At the r²SCAN level, Ni2RhAl3 in P4/mmm shows an E_f of -0.84 eV/atom.

At the PET-OMat-S (machine-learned potential) level, Mg2Mn6CN in P4/mmm shows an E_f of -0.13 eV/atom.

According to rev-vdW-DF2, Ge3SSe2 in Immm has an E_f of -0.33 eV/atom.

At the PET-OMAD-S (machine-learned potential) level, Ru2Sc2GeSi in Pmn21 shows an E_f of -0.85 eV/atom.

According to GGA-PBEsol, cobalt aluminide in R-3m (remark: doubtful: it includes the strain energy of another functional's geometry) has an E_f of -0.21 eV/atom. Experiment gives CoAl (Pm-3m) a formation enthalpy of -110 kJ/mol.

According to r2SCAN+rVV10, ZrNbGe2O8 in I-4m2 has an E_f of -2.47 eV/atom.

At the PW91 level, GeC2O6 in C222 (remark: doubtful: it includes the strain energy of another functional's geometry) shows an E_f of -0.89 eV/atom.

According to SCAN, Ti3VSi8 in Amm2 (remark: doubtful: it includes the strain energy of another functional's geometry) has an E_f of -0.45 eV/atom.

According to r²SCAN, Sn2In3Ni3 in Pmm2 (remark: doubtful: it includes the strain energy of another functional's geometry) has an E_f of 0.06 eV/atom.

At the GGA-PBEsol level, Zn3PBi in Pmm2 shows an E_f of 0.09 eV/atom.

According to optB86b-vdW, NiCo2Cu3 in P-3m1 (remark: doubtful: it includes the strain energy of another functional's geometry) has an E_f of 0.22 eV/atom.

At the GGA-PBE level, TiPt2S6 in P-3m1 (remark: doubtful: it includes the strain energy of another functional's geometry) shows an E_f of -0.68 eV/atom.

At the PET-MAD-S 1.6 (machine-learned potential) level, CsAsTe2 in P4/mbm shows an E_f of -0.36 eV/atom.

At the PET-OMAD-S (machine-learned potential) level, Ge2Ga2Te5 in P-3m1 (remark: doubtful: it includes the strain energy of another functional's geometry) shows an E_f of -0.14 eV/atom.

According to MS2, Hg3Pb3S3TeSe2 in P31m (remark: doubtful: it includes the strain energy of another functional's geometry) has an E_f of -0.15 eV/atom.

At the PET-OMat-S (machine-learned potential) level, Na3SI in Pm-3m (relaxed from the R32 structure) shows an E_f of -1.16 eV/atom.

According to PW91, TaVSe5 in Pm (remark: doubtful: it includes the strain energy of another functional's geometry) has an E_f of -0.43 eV/atom.

According to RPBE, SnTi2BaO6 in Fm-3m (remark: doubtful: it includes the strain energy of another functional's geometry) has an E_f of -2.39 eV/atom.

At the PBE+D3 level, Zn5HgS6 in P3m1 shows an E_f of -0.79 eV/atom.

At the PBE+D3(BJ) level, Bi2IBr in Cm shows an E_f of -0.56 eV/atom.

At the rSCAN level, MgInCH in P4/mmm (remark: doubtful: it includes the strain energy of another functional's geometry) shows an E_f of 0.47 eV/atom.

At the PET-OMat-S+D3(BJ) (machine-learned potential) level, ordered In0.5Ga0.5S in R3m shows an E_f of -0.63 eV/atom.

According to LDA, Ga7BAs8 in Pm (remark: doubtful: it includes the strain energy of another functional's geometry) has an E_f of -0.25 eV/atom.

According to GGA-PBEsol, monoclinic hafnium oxide has an E_f of -3.57 eV/atom. Measurements on it find a formation enthalpy of -1144.7 kJ/mol, or -3.9547 eV/atom (monoclinic, 298 K).

According to rev-vdW-DF2, FeVS2F2 in Pmm2 has an E_f of -1.41 eV/atom.

According to PET-MAD-S 1.6 (machine-learned potential), GaInPAs in P3m1 has an E_f of -0.40 eV/atom.

According to PBE+rVV10L, ordered Sn0.125Ge0.875 in Pmm2 (remark: doubtful: it includes the strain energy of another functional's geometry) has an E_f of 0.02 eV/atom.

At the r²SCAN level, Zr2SrBaO6 in Pmm2 (remark: doubtful: it includes the strain energy of another functional's geometry) shows an E_f of -3.61 eV/atom.

At the LDA level, AlMnY2O6 in P4/mmm shows an E_f of -3.23 eV/atom.

At the GGA-PBE level, Rb3CsH2Br2 in I4/mmm shows an E_f of -0.95 eV/atom.

According to r²SCAN, Ba4Zr3SnO12 in P4/mmm has an E_f of -3.32 eV/atom.

According to r²SCAN, SnPb2Hg in Cm has an E_f of 0.08 eV/atom.